{"compound": "AlSiSb", "space_group": "#156", "method": "GGA-PBEsol", "V/N [Å³ per atom]": 26.0}
{"compound": "Sr₂Mg₂BiSb", "space_group": "#129", "system": "2 + 2 superlattice", "method": "SOGGA", "V/N [Å³ per atom]": 29.4}